Formula  Space group  Case  Functional  Remark  Result
Ca6N3I2Cl  P-3m1, No. 164  -  Boltzmann equation in r2SCAN  -  fractional contribution of intermode tunnelling to κ_ph at room temperature from the phonon Boltzmann equation in r2SCAN 5.17 %; ratio of maximum to minimum directional lattice thermal conductivity at room temperature from the Boltzmann transport equation with the r2SCAN functional 3.48; lattice thermal conductivity along the least conductive direction at room temperature (BTE, r2SCAN) 1.42 W/m-K; mean phonon Γ/ω at room temperature (r2SCAN BTE) 2.94 %; Tr(κ_L)/3 at room temperature from DFT (r2SCAN) and the Boltzmann transport equation 3.78 W/m-K; r2SCAN orientationally averaged lattice thermal conductivity κ_lat for 20 nm grains at room temperature 2.3 W/m-K
magnesium mercury cadmium sulfide Mg2HgCdS4  I-42m, No. 121  -  r²SCAN  -  band strength A of the most intense infrared absorption 881 km/mol per formula unit; total IR intensity per unit volume 14.36 km/mol per Å³; relative contribution of the strongest band to the total infrared intensity 32 %; highest Γ-point phonon frequency without LO–TO splitting 343 cm^-1
scheelite HfGeO4  -  -  r²SCAN  -  κ_lat along the a axis at room temperature from the phonon Boltzmann equation in r2SCAN 13.83 W/m-K; lattice thermal conductivity along the b axis at room temperature (BTE, r2SCAN) 13.83 W/m-K; κ_L,c(300 K) from DFT (r2SCAN) + phonon BTE 9.72 W/m-K; κ-weighted median phonon MFP (r2SCAN, BTE, 300 K) 57.0 nm; lattice contribution to the thermal conductivity at room temperature (directional average, single isotope per element, r2SCAN + BTE) 12.58 W/m-K; four-phonon scattering rate of heat-carrying phonons normalized to their total rate at room temperature (Boltzmann equation, r2SCAN functional) 2.0 %
La2O2(SO4)  C2/c  -  r²SCAN  -  rigidity modulus 41 GPa; Young modulus 110 GPa
ordered Hg0.5Zn0.5O  R-3m, No. 166  -  HSE06  -  formation energy -0.82 eV atom⁻¹
zirconium tin oxide Zr3SnO8  P-43m, No. 215  -  r2SCAN+rVV10  -  rigidity modulus 48 GPa; Young modulus 136 GPa
TiV2N  P4/nmm  -  r²SCAN  -  rigidity modulus 94 GPa; Young modulus 244 GPa
scandium indium oxide Sc3InO6  Cmc21, No. 36  -  r²SCAN  -  formation energy -3.22 eV atom⁻¹
Cu2ZnSnTe2Se2  P1  (20-1) surface  r²SCAN  may be polar  E_surf 0.42 J/m²
zirconium telluride Zr3Te2  I4/mmm, No. 139  -  vdW-DF3-opt2  -  net spin moment 0.00 μB per atom
SrNi3Ga2 intermetallic  P6/mmm, No. 191  -  r²SCAN  -  rigidity modulus 59 GPa; Young modulus 151 GPa
CaBi2Ta2O9  Cmc21  -  HSE06  -  formation energy -2.43 eV atom⁻¹